1. a-InGaZnO4 model prepared by cooling at 3 K/ps, Ga atom (bonded to 4 O; 3.81 Å from the defect) at an O vacancy holding one H (charge -1; as H on metal; the missing O was bonded to 1 In, 1 Ga and 1 Zn; nearest metals Ga at 1.6 Å, In at 1.9 Å, Zn at 1.9 Å, Ga at 3.2 Å and In at 3.5 Å): r2SCAN (remark: such values missed their lab check; a learned potential made the glass; metals trap two of the electrons, and in HSE06 such forms are almost never as stable as charge +1; includes a lasting rearrangement of the glass) quadrupole interaction constant C_Q of the ⁷¹Ga nucleus -10.0 MHz, asymmetry parameter η of the electric field gradient tensor 0.60
2. amorphous Ga-Zn oxide (Ga:Zn = 5:1), Ga atom (bonded to 6 O at 1.93 to 2.25 Å), defect-free, quenched sample 6: LAK on r2SCAN geometries (remark: such values missed their lab check; a learned potential made the glass) quadrupole interaction constant C_Q of the ⁷¹Ga nucleus 13.6 MHz
3. amorphous indium gallium oxide with an atomic In:Ga ratio of 1:5, Ga atom (bonded to 5 O; 3.97 Å from the defect) at an O vacancy with one H 2.8 Å away (charge -1; as H on metal; the missing O was bonded to 3 Ga; the metals nearest to the vacant site are Ga at 1.5 Å, Ga at 1.7 Å, Ga at 2.2 Å, Ga at 3.2 Å and Ga at 3.3 Å): HSE06 on r2SCAN geometries (remark: such values missed their lab check; a learned potential made the glass; metals trap two of the electrons, and in HSE06 such forms are almost never as stable as charge +1) quadrupole interaction constant C_Q of the ⁷¹Ga nucleus 13.6 MHz
4. amorphous gallium zinc oxide with an atomic Ga:Zn ratio of 1:1, Ga atom (bonded to 4 O; 3.29 Å from the defect) at an O vacancy with one H 2.2 Å away (charge -1; as H on metal; the missing O was bonded to 1 Ga and 3 Zn; the metals nearest to the vacant site are Ga at 1.5 Å, Zn at 1.7 Å, Zn at 1.8 Å, Zn at 2.0 Å and Ga at 3.3 Å): r2SCAN (remark: such values missed their lab check; a learned potential made the glass; metals trap two of the electrons) quadrupole interaction constant C_Q of the ⁷¹Ga nucleus -24.8 MHz, asymmetry parameter η of the electric field gradient tensor 0.33
5. amorphous In-Ga-Zn oxide (In:Ga:Zn = 1:1:2), Ga atom (bonded to 4 O; 3.70 Å from the defect) at an O vacancy (charge +2; the missing O was bonded to 2 In and 1 Ga; nearest metals In at 2.3 Å, In at 2.3 Å, Ga at 3.2 Å, Ga at 3.3 Å and Ga at 3.3 Å): LAK on r2SCAN geometries (remark: such values missed their lab check; a learned potential made the glass; includes a lasting rearrangement of the glass) quadrupole interaction constant C_Q of the ⁷¹Ga nucleus 8.3 MHz
6. amorphous indium gallium zinc oxide with an atomic ratio of In:Ga:Zn = 1:4:1, Ga atom (with a share of the trapped electrons; neighbours O at 1.90, 1.95 and 1.97 Å; nearest metal Ga at 2.46 Å; 1.67 Å from the defect) at an O vacancy (charge 0; the missing O was bonded to 3 Ga; nearest metals Ga at 1.4 Å, Ga at 1.7 Å, Ga at 2.0 Å, Ga at 3.3 Å and Ga at 3.7 Å): r2SCAN (remark: such values missed their lab check; a learned potential made the glass; includes a lasting rearrangement of the glass) quadrupole interaction constant C_Q of the ⁷¹Ga nucleus -26.8 MHz, asymmetry parameter η of the electric field gradient tensor 0.87
7. amorphous indium gallium oxide with an atomic In:Ga ratio of 1:2, Ga atom (neighbours O at 1.83, 1.91 and 2.02 Å; H at 1.55 Å; nearest metal Ga at 2.92 Å; 1.55 Å from the defect) at an O vacancy holding two H (charge 0; as two H on metals; the missing O was bonded to 3 Ga; nearest metals Ga at 1.9 Å, Ga at 2.3 Å, Ga at 2.7 Å, Ga at 3.0 Å and Ga at 3.3 Å): HSE06 on r2SCAN geometries (remark: such values missed their lab check; a learned potential made the glass; includes a lasting rearrangement of the glass) quadrupole interaction constant C_Q of the ⁷¹Ga nucleus -38.8 MHz, asymmetry parameter η of the electric field gradient tensor 0.60
8. amorphous indium gallium zinc oxide with an atomic ratio of In:Ga:Zn = 3:1:2, Ga atom (bonded to 4 O; 3.06 Å from the defect) at interstitial H (charge +1; as a hydroxyl; nearest metals Zn at 2.3 Å, Zn at 2.5 Å, Zn at 2.8 Å, Ga at 3.1 Å and Zn at 3.1 Å): HSE06 on r2SCAN geometries (remark: such values missed their lab check; a learned potential made the glass) quadrupole interaction constant C_Q of the ⁷¹Ga nucleus 18.1 MHz